Computed values

crystal; space group; system; theory; remark; result
Zr2PdPtGe2; Pmc21; -; GGA-PBEsol; -; "DOS within ~0.4 eV of EF 0.297 states/eV per atom; E_mix (ref. ZrPtGe and ZrPdGe, both Pnma) -4.480 meV per atom"
Ti8C4NO3; R-3m; Si(C) (site 1 of 2), 6.25% Si; HSE06; -; DOS within ~0.4 eV of EF 0.302 states/eV per atom
Nb5Te4; I4/m; -; r²SCAN; -; DOS within ~0.4 eV of EF 0.565 states/eV per atom
CrB-type ScSi; Cmcm; Ir substituting for Si, 1 in 14; LDA; -; DOS within ~0.4 eV of EF 0.609 states/eV per atom
SrZn2InGa; I4mm; neutral Zn vacancy, 25-atom cell; HSE06; -; DOS within ~0.4 eV of EF 0.349 states/eV per atom
β-Ti3Au; -; substitutional vanadium on the Au site, 1 in 8; GGA-PBEsol; -; DOS within ~0.4 eV of EF 1.225 states/eV per atom
Zr5InPb3; P63/mcm; Zn(In), 1 in 4; GGA-PBEsol; -; DOS within ~0.4 eV of EF 0.679 states/eV per atom
Ti4ZnN2; Cmcm; V(N)^{0}, 42-atom cell; LDA; -; DOS within ~0.4 eV of EF 0.541 states/eV per atom
Pd3Au2Al; Cmmm; Zn substituting for Pd (13-fold site), 16.7% Zn; HSE06; -; DOS within ~0.4 eV of EF 0.235 states/eV per atom
Ru2CoNi3Al6; P3m1; -; HSE03; -; DOS within ~0.4 eV of EF 0.386 states/eV per atom
YPt2Cu; P4/mmm; V(Pt)^{0}, 32-atom cell; r²SCAN+SOC; doubtful; DOS within ~0.4 eV of EF 0.213 states/eV per atom
SnGe4Si; P1; neutral Ge-on-Si antisite (next to 2 Ge and 2 Sn), 24-atom cell; SCAN; -; DOS within ~0.4 eV of EF 0.043 states/eV per atom
MoNi6Al; P4/mmm; Mo(Al)^{0}, 32-atom cell; r²SCAN; -; DOS within ~0.4 eV of EF 0.959 states/eV per atom
Ta2NbFe8Ga; P3m1; V(Fe)^{0} (site 3 of 4), 36-atom cell; GGA-PBEsol; doubtful: the cell isn't fully relaxed; "DOS within ~0.4 eV of EF 1.081 states/eV per atom; spin polarization near the Fermi level 0.65 %; M_tot per cell 4.867 μB; max. atomic spin moment ms 1.415 μB"
BaHfAs2; R-3m; -; GGA-PBEsol; -; DOS within ~0.4 eV of EF 0.218 states/eV per atom
Pd13Cu3; Amm2; C(i)^{0}, 32-atom cell; HSE06; -; DOS within ~0.4 eV of EF 0.689 states/eV per atom
RuWO5; Amm2; -; GGA-PBEsol; -; DOS within ~0.4 eV of EF 0.257 states/eV per atom
ordered Hf0.5Ti0.5S0.25Se1.75; P3m1; -; HISS; -; DOS within ~0.4 eV of EF 0.019 states/eV per atom
AgCu2Cl4; P-42m; Cd(Cu), 1 in 8; GGA-PBEsol; -; "DOS within ~0.4 eV of EF 0.835 states/eV per atom; spin polarization near the Fermi level -18.22 %; max. atomic spin moment ms 0.205 μB"
SnAu2InBi; P3m1; -; r²SCAN; -; DOS within ~0.4 eV of EF 0.385 states/eV per atom
SrAu2P; I-4m2; Te(P), 1 in 9; GGA-PBEsol; -; DOS within ~0.4 eV of EF 0.378 states/eV per atom
SrMg5; P6/mmm; -; GGA-PBEsol; -; DOS within ~0.4 eV of EF 0.550 states/eV per atom
Pt3Pd3GeSi2; P3; O(i)^{0}, 27-atom cell; LDA; -; DOS within ~0.4 eV of EF 0.305 states/eV per atom
Hf3Zr3GaSb2; P-62m; -; PBEsol+SOC; -; DOS within ~0.4 eV of EF 0.437 states/eV per atom